DFT results

At the DFT (r2SCAN) level, the point defect In_{Sb}^× (site 1 of 2) in In4PAsSb2 (R3m) (32-atom cell, chemical potentials of the pure elements) (remark: doubtful: it includes the strain energy of another functional's geometry) shows a formation energy of 1.13 eV.
According to DFT (LDA), a (100) film of InBi (about 12 Å thick, with Sb for the outermost Bi) has a work function of 4.48 eV.
According to DFT (PBE), the point defect As_{Se} in Cd3SeTe2 (Cm) (1 of 5 replaced) has a lattice constant a of 7.925 Å, a lattice constant b of 13.75 Å, a lattice constant c of 4.576 Å, a mean distance from the doped site to its 4 nearest neighbours of 2.621 Å and a change in volume per atom of -0.323 %.
At the DFT (PBEsol) level, the point defect Sb_{Nb} in Cu3NbSe4 (P-42m) (ε_biaxial = -3%, strain plane (001) in the ordered-cell basis, doping level 1/4) shows a lattice constant a of 5.426 Å, a lattice constant c of 5.672 Å, a mean distance from the doped site to its 10 nearest neighbours of 2.684 Å and a change in volume per atom of -0.023 %.